{"formula": "SiH2Cl2(ads) → SiHCl2(ads) + H(ads) on Mo3Si(110) (Si termination, O precoverage 17.0 nm⁻²)", "case": "1.35 nm² cell", "xc": "harmonic transition-state theory on rev-vdW-DF2", "remark": "this method missed its lab check on clean surfaces' barriers; the surface itself rearranges; the layer rearranges into a lower form than its reference; it may split as it lands; the layer has a lower arrangement that the search missed; the barrier may be too high, as the path starts above the reactants' lowest state; counts from the reactant's rearranged layer; the top may be too high, as its layer is in a higher form than the reactant's; the search may have missed a lower arrangement of the layer; may include a further rebuilding of the surface", "log₁₀ of the forward rate constant k_f (s⁻¹) at 200 °C": -54.4, "log₁₀ of the forward rate constant k_f (s⁻¹) at 300 °C": -42.9, "log₁₀ of the forward rate constant k_f (s⁻¹) at 400 °C": -34.8}
{"formula": "amorphous Ga-Zn-O with Ga:Zn = 5:1", "case": "O atom (bonded to 3 Ga; 3.19 Å from the defect) at an O vacancy (charge 0; the missing O was bonded to 2 Ga and 1 Zn; nearest metals Ga at 1.6 Å, Ga at 1.7 Å, Zn at 2.6 Å, Ga at 3.0 Å and Ga at 3.3 Å)", "xc": "r²SCAN", "remark": "not checked against measurements; a learned potential made the glass; with the core hole its sign may differ", "O 1s binding energy shift in the initial-state approximation, relative to the O mean in the pristine film [eV]": -0.84, "O 1s binding energy shift without final-state effects, relative to the same atom in the absence of the defect [eV]": -0.21}
{"formula": "hydrogen interstitial (H_i) in amorphous Ga-Zn oxide with Ga:Zn = 1:5", "case": "Fermi level at the conduction band minimum, against ½H2", "xc": "DD-PBE0", "remark": "a learned potential made the glass; not checked against measurements", "std. dev. over samples of E_f at the most stable site, charge +1 [eV]": 0.20}
{"formula": "gaseous ReO2(OMe)", "case": "name: methoxodioxorhenium", "xc": "binary-encounter-Bethe (BEB) theory on G0W0 levels//ωB97X-D3(BJ)", "remark": "not checked against measurements", "total electron impact ionisation cross-section at 10 eV [Å²]": 0.139, "total electron impact ionisation cross-section at 12 eV [Å²]": 0.446, "total electron impact ionisation cross-section at 15 eV [Å²]": 1.52, "total electron impact ionisation cross-section at 20 eV [Å²]": 4.03, "total electron impact ionisation cross-section at 30 eV [Å²]": 7.83, "total electron impact ionisation cross-section at 50 eV [Å²]": 11.3}
{"formula": "Ti-doped orthorhombic Pbcn Hf0.5Zr0.5O2 with 12.5% of cation sites doped", "case": "clamped to the polar phase's (001) plane at -2% biaxial strain, in its own lowest orientation, one quasi-random Hf14Zr14Ti4O64 cell", "xc": "GGA-PBEsol", "remark": "not checked against measurements", "shortest cell edge in the pseudocubic setting [Å]": 4.892, "intermediate pseudocubic lattice constant [Å]": 5.121, "longest pseudocubic lattice constant [Å]": 5.669}
{"formula": "a-InGaZnO (In:Ga:Zn = 2:3:1)", "case": "H atom (neighbours In at 1.75 Å (which has 4 O), Ga at 1.86 Å (3 O); nearest O at 2.34 and 2.36 Å) at an O vacancy with one H 2.9 Å away (charge -1; as H on metal; the missing O was bonded to 1 In and 2 Ga; the metals nearest to the vacant site are Ga at 1.4 Å, Ga at 1.6 Å, In at 2.2 Å, Ga at 2.8 Å and Ga at 3.5 Å)", "xc": "r²SCAN", "remark": "such values missed their lab check, which had only other elements; a learned potential made the glass; metals trap two of the electrons, and in HSE06 such forms are almost never as stable as charge +1", "²H quadrupole coupling constant C_Q [MHz]": 0.078, "electric-field-gradient (EFG) asymmetry η": 0.16}
{"formula": "monoclinic zirconium(IV) oxide", "sg": "P21/c, monoclinic", "case": "Si–Sr complex (Si_Zr–Sr_Zr), charge -1, spin 1/2, about C1 symmetry, nucleus: O with 1 O at 2.11 Å and 3 Zr at 2.17 to 2.27 Å, with the most spin", "xc": "PBEsol on HSE06 geometries", "remark": "this charge is never the stable one", "¹⁷O Fermi contact term [MHz]": -47.5, "anisotropic ¹⁷O hyperfine coupling constant b (A∥ = a + 2b) [MHz]": -87.7, "oxygen-17 quadrupole coupling constant (QCC) [MHz]": -8.60, "Voronoi spin population of the atom [electrons]": 0.569}
{"formula": "bare θ-TaN(0001), ending in Ta", "case": "C atom (in C5HF6O2; bonded to H and 2 C, and to 2 Ta of the surface) of reacted hexafluoroacetylacetone (enol) (split into C5HF6O2 (on Ta) and H (on Ta)), coverage 1.12 per nm²", "xc": "r2SCAN+rVV10", "remark": "the surface is metastable, as it has a lower form; other products may be lower", "d_C-H [Å]": 1.10, "minimum C–C bond length [Å]": 1.48, "longest C-C bond distance [Å]": 1.49, "C–Ta(surf) bond length [Å]": 2.46, "height along the surface normal, measured from the adsorbate-free slab's topmost heavy atom [Å]": 2.0}
{"formula": "an extra Ag atom in porous organosilicate glass (SiCOH) with two methyl groups to three Si", "case": "charge +1, mean over cells", "xc": "r²SCAN", "remark": "not checked against measurements; the glass is a bond-switching model; a lower path may be missing", "activation barrier for moving 10 Å from the ground-state site [eV]": 0.73}
{"formula": "the reaction Pt(acac)2* + O* → Pt(CH3C(O)CHC(CH2)O)(acac)* + OH* on Pt(111)", "case": "acac: acetylacetonate", "xc": "optB88-vdW//rev-vdW-DF2", "remark": "the same calculation in rev-vdW-DF2 missed its lab check; the barrier may be too low, as DFT didn't follow the whole path", "energy barrier measured from the isolated adsorbed reactants [eV]": 0.89}
{"formula": "adsorbate-free AlN(10-10)", "case": "ordered monolayer of the carboxylic acid C12H22O2 (R-COOH → RCOO* + H*, R = undec-10-enyl, H* on a surface anion)", "xc": "BEEF-vdW on rev-vdW-DF2 geometries", "remark": "not checked against measurements; a small difference, which magnifies errors", "grafting energy per additional molecule between grafting densities of 2.59 and 3.24 nm⁻² (negative = favourable) [eV]": -5.7, "grafting energy per additional molecule between grafting densities of 3.24 and 4.32 nm⁻² (negative = favourable) [eV]": -3.2}
{"formula": "one HCl molecule on free-standing monolayer h-BN with a triangular 16-atom hole (ten B and six N) whose 12 rim atoms are replaced by O", "case": "the relaxed defect's two sides differ, and one is called the upper", "xc": "HSE06-D3(BJ) on r2SCAN+rVV10 geometries", "remark": "r2SCAN+rVV10 missed its lab check on the few such cases measured", "E_ads,phys (upper side, < 0 if bound) [eV]": -0.290}
{"formula": "ruthenium", "sg": "P63/mmc", "case": "Si on one Ru site paired with F displaced from the center of a second, vacant Ru site, 96-site supercell, pair separation 3.46 Å, lattice-site separation 3.79 Å, 2 common host neighbors, F coordinated by 3 Ru", "xc": "r²SCAN", "change in relaxation volume upon pair formation [Å^3]": -0.2, "maximum host-atom displacement [Å]": 0.06, "q_Bader(Si) [e]": 0.32, "d_min(Si-Ru) [Å]": 2.62, "off-centre shift of silicon relative to its lattice site [Å]": 0.02, "q_Bader(F) [e]": -0.68}
{"formula": "metal–ligand bond scission on Ir(100) (Ir(cyclo[C(CH2)CHCHCHCH])(cod)* → Ir(cod)* + cyclo[C(CH2)CHCHCHCH]*)", "case": "cod: 1,5-cyclooctadiene", "xc": "harmonic transition-state theory on optB88-vdW//rev-vdW-DF2", "remark": "the same calculation in rev-vdW-DF2 missed its lab check on barriers; an adsorbate's ring lies on the surface, and has nearly left its metal", "log₁₀ of the forward rate constant k_f (s⁻¹) at 200 °C": 9.0, "log₁₀ of the forward rate constant k_f (s⁻¹) at 300 °C": 9.9, "log₁₀ of the forward rate constant k_f (s⁻¹) at 400 °C": 10.5}
{"formula": "the reaction CH3N* → CH2N* + H* on Co/Si-terminated CoSi2(110)", "xc": "rev-vdW-DF2", "remark": "this method missed its lab check", "activation energy from the adsorbed reactant [eV]": 1.23}
{"formula": "B-Nb2O5", "sg": "C2/c", "case": "Bi on Nb's site", "xc": "r²SCAN", "remark": "this charge state isn't settled", "shortest Bi–O separation, defect charge +2 [Å]": 2.01, "off-centre displacement of the Bi atom at charge +2 [Å]": 0.21}
{"formula": "oxidation of the Si-Si bond in the silicon cluster model Si(OH)3-SiH2OH by H2O2 in aqueous solution", "case": "3 further explicit waters, etchant at 1 mol/L, multistep oxidation", "xc": "r2SCAN-D4/SMD//B3LYP-D4", "remark": "this method missed its lab check; the change with temperature is unreliable", "common logarithm of the transition-state theory (TST) rate per bond per second in 1 molar etchant at 80 °C": 2.5}
{"formula": "gas-phase reaction CoCp2 + Si(OCH3)(OSiH3)3 → Co(CH3O)Cp + Si(OSiH3)3(cyclo[CHCHCHCHCH])", "case": "second reactant: a molecular model of a methoxy group; surface modeled: silica", "xc": "PW6B95-D3(BJ)//ωB97X-D3(BJ)", "remark": "not checked against measurements; another of the model's groups binds in the highest saddle, which may lie too low; spin-contaminated", "relative enthalpy of the transition state at 298 K, doublet path, step 1/2, versus separated reactants [kJ mol⁻¹]": 143.2}
{"formula": "bare monoclinic HfO2(-111)", "case": "reaction MgCp2 → Mg(C5H5)* + C5H5* (dissociative adsorption), 1.31 nm² cell", "xc": "HSE06-D3(BJ)//r2SCAN+rVV10", "remark": "r2SCAN+rVV10 missed its lab check on barriers; a lower path may exist", "ΔE‡ relative to the adsorbed reactants [eV]": 0.27, "E_TS relative to the separated reactants [eV]": -0.87, "activation barrier for the reverse reaction [eV]": 1.41, "overall energy barrier (largest rise from any state to a subsequent one) [eV]": 0.27}
{"formula": "gas-phase abstraction Ni(tmeda)Cl2 + Cl → Ni(CH3N(CH3)CH2CHN(CH3)CH3)Cl2 + HCl", "case": "tmeda: tetramethylethylenediamine", "xc": "ωB97M-V//ωB97X-D3(BJ)", "remark": "spin-contaminated", "transmission coefficient κ (Eckart tunneling, highest TS, 100 °C)": 1, "transmission coefficient κ (Eckart tunneling, highest TS, 200 °C)": 1, "transmission coefficient κ (Eckart tunneling, highest TS, 300 °C)": 1, "transmission coefficient κ (Eckart tunneling, highest TS, 400 °C)": 1}
{"formula": "interstitial Co in amorphous Ta2O5", "case": "charge +1, Fermi level at mid-gap, mean over cells' lowest sites", "xc": "PBEsol on r2SCAN geometries", "remark": "not checked against measurements; a learned potential made the glass", "insertion energy relative to bulk Co [eV]": 0.97, "incorporation energy relative to an isolated Co atom [eV]": -4.85}
{"formula": "a-InGaZnO (In:Ga:Zn = 1:1:2)", "case": "H atom (neighbours Zn at 1.63 Å (which has 2 O), Ga at 1.77 Å (4 O); nearest O at 2.38 and 2.54 Å) at an O vacancy with one H 2.1 Å away (charge 0; as H on metal; the missing O was bonded to 1 In, 1 Ga and 2 Zn; the metals nearest to the vacant site are Zn at 1.6 Å, Zn at 1.9 Å, In at 2.2 Å, Ga at 3.0 Å and Ga at 3.5 Å)", "xc": "LAK on r2SCAN geometries", "remark": "a learned potential made the glass; it may ionize in a larger cell; this form is never the stable one in HSE06", "local s spin magnetization inside the PAW sphere [electrons]": 0.021}
{"formula": "AlH2(iPr-amd) adsorbed on Co(0001)", "case": "iPr-amd: N,N'-diisopropylacetamidinate", "xc": "r2SCAN+rVV10//rev-vdW-DF2", "remark": "the same calculation in rev-vdW-DF2 missed its lab check on binding energies", "free energy of adsorption with harmonic vibrational contributions at 400 °C and 10 Pa [eV]": -0.23}
{"formula": "a-SiC:H with 42 at.% H (modeled as Si40C44H60)", "case": "reaction Si-C + CH3OH → Si-OCH3 + H-C of one molecule with one Si-C bond, at one 1.88 Å bond picked as typical, with the attacked Si bonded to 3 C and 1 Si, and the leaving C to 2 H and 2 Si at angles of 101°, 113° and 116° to the bond", "xc": "r2SCAN+rVV10", "remark": "barely checked against measurements; the glass is a bond-switching model; probably about 0.2 eV too low, to judge by coupled cluster on molecules", "energy of the activated complex relative to the free gas and the bare glass [eV]": 2.89, "activation energy E_a from the lowest-energy pre-reaction state at the bond [eV]": 2.94}
{"formula": "C-doped Mo(110)/bilayer graphene coincidence interface", "case": "most stable site, one solute atom per 1.12 nm², matched at 16:22 surface cells, rotated by 6.2°, graphene strained by -0.1% and -2.6%", "xc": "r2SCAN+rVV10", "remark": "an idealized interface, with no sites tried inside the graphene", "distance between the carbon solute and its closest molybdenum neighbor [Å]": 2.02, "Q_Bader(C solute) [e]": -1.52, "Hirshfeld magnetic moment of the carbon solute [μ_B]": 0.00, "Voronoi volume V_V of solute C [Å^3]": 9.7}
{"formula": "the intermediate in the aqueous cleavage of the In-As bond of In(OH)2(H2O)-AsH2 (a cluster model of InAs) by OH⁻", "case": "no further explicit waters, etchant at 1 mol/L, hydrolysis; at this point: with the bond broken and no new group other than water on the metal", "xc": "B3LYP-D4/C-PCM", "In-As bond distance (bond to the leaving group) [Å]": 4.291}
{"formula": "tetragonal (P42/nmc) HfO2 with Y on 12.5% of the cation sites and compensating vacancies on 3.12% of the O sites, with the dopants filling adjacent cation planes in turn, normal to the polar phase's c axis", "case": "stress-free, Hf28Y4O62 cell", "xc": "LDA", "remark": "the same calculation in r2SCAN+rVV10 missed its lab check; a more distorted form of the stress-free polar phase is lower; the tetragonal cell is distorted, and is tetragonal only on average", "E − E_Pca2_1 [meV per formula unit]": -36.1}
{"formula": "HfZrO4 (hafnium zirconate)", "sg": "Pc, monoclinic", "case": "Ag at the Hf position (Ag_Hf), polar orthorhombic phase, Hf and Zr in alternate (001) planes, charge -2, spin 1/2, about C1 symmetry, nucleus: Zr with 7 O at 2.05 to 2.24 Å, 3.44 Å from the atom with the most spin", "xc": "HSE", "remark": "hardly checked against measurements for such a metal; the isotropic part lacks core polarization", "⁹¹Zr anisotropic hyperfine coupling constant b (A∥ = a + 2b) [MHz]": -0.28}
{"formula": "reaction Cu(hfac)2(g) + 4 H2O(g) → Cu(s) + Hhfac(g) + 3 CO2(g) + C2H2(g) + 6 HF(g)", "case": "Hhfac: hexafluoroacetylacetone (enol), hfac: hexafluoroacetylacetonate", "xc": "ωB97M(2) with measured sublimation enthalpies", "remark": "the same calculation in ωB97M-V missed its lab check", "Δ_rH(298 K) [eV]": -0.86}
{"formula": "the aqueous oxidation of the Si-Ge bond of SiH(GeH3)2-GeH3 (a cluster model of SiGe) by H2O2 with HCl", "case": "3 further explicit waters, etchant at 1 mol/L, its parts already together, one-step oxidation", "xc": "LC-ωPBE-D3(BJ)/SMD//B3LYP-D4", "remark": "this method missed its lab check; ωB97M-V's barriers for Ge and SiGe are far above those from measured etch rates", "free energy of activation ΔG_act (25 °C, max. rise from reactants or any prior minimum) [kJ mol⁻¹]": 160.2, "base-10 logarithm of the per-bond Eyring rate in s⁻¹ at 25 °C and a pre-associated etchant concentration of 1 mol L⁻¹": -15.3}
{"formula": "HF-induced splitting of MoO2(OH)-OMoO2OH (MoO3 model cluster) at its Mo–O bond with H3O⁺ as co-reactant under aqueous conditions", "case": "3 further explicit waters, etchant at 1 mol/L, its parts already together, a path on which the metal first binds the new group", "xc": "ωB97M-V/C-PCM//B3LYP-D4", "remark": "this method missed its lab check; includes the metal's uptake of water; the metal may hold too few waters; forms with a further bridge, which can be much lower, were left out", "relative Gibbs energy of the pre-reactive complex (25 °C, separated reactants as zero) [kJ mol⁻¹]": -3.5, "Gibbs free energy change at 25 °C from the separated reactants to transition state 1 (Mo-F bond-forming step) [kJ mol⁻¹]": 14.6, "Gibbs free energy at 25 °C of intermediate Int1 (after the metal binds a new ligand other than water, before bond cleavage) referenced to the infinitely separated reactants [kJ mol⁻¹]": -44.4, "ΔG of the second intermediate vs. separated reactants (bond intact, new ligand other than H2O on the metal, 25 °C) [kJ mol⁻¹]": -16.0, "relative Gibbs energy of the post-reaction complex (25 °C, separated reactants as zero) [kJ mol⁻¹]": -40.5}
{"formula": "hexagonal SiC (carborundum)", "sg": "P63mc, hexagonal", "case": "B substituting for Si at the C-core basal-plane 90° Shockley partial, 4H polytype, Burgers vector 1/3⟨1-100⟩, line along ⟨11-20⟩, glide plane (0001), core structure: glide set, with the single-period reconstruction, one defect per 12.3 Å of line", "xc": "r²SCAN", "remark": "this method missed its lab check in Si", "dislocation binding energy for a Fermi level 0.51 eV above the valence band maximum, positive if attractive [eV]": 0.99, "dislocation binding energy for a Fermi level 2.07 eV above the valence band maximum, positive if attractive [eV]": 0.54}